First-principles data

SrMgAu (space group #62), (001) surface, 8.9 Å film | MS1 | near-Fermi-level density of states (DOS, window half-width ≈ 0.2 eV): 0.646 states/eV per atom
PbZrF₆, (110) film, about 9 Å thick | GGA-PBEsol | EA: 3.22 eV
Tl₂SiSe₃ (space group #2) | LDA (remark: doubtful: it includes the strain energy of another functional's geometry) | formation energy from the elements: -0.38 eV atom⁻¹
TaMo3Se8 (space group Pm), As substituting for Se (site 7 of 8), 12.5% As | r2SCAN+D3(BJ) (remark: doubtful: the average over energy may be far from the value at the Fermi level itself, and can even change the other way) | near-Fermi-level density of states (DOS, window half-width ≈ 0.4 eV): 0.377 states/eV per atom
V₅Se₄ (space group #87) | SevenNet-0 (machine-learned potential) | cell volume per atom: 16.0 Å³/atom
ordered TaW₀.₅Mo₀.₅C₂ (space group #156) | GGA-PBEsol | cell volume per atom: 10.7 Å³/atom
BaMnF₄ (space group #36), (010) surface, 22.6 Å film | r2SCAN+rVV10 (remark: not the ground state; doubtful: it includes the strain energy of another functional's geometry) | γ_surf: 0.46 J/m2
Nb₄Rh (space group #166), V(Rh)⁰, 35-atom cell, Nb-rich | MACE-MPA-0 (machine-learned potential) | E_form: 2.89 eV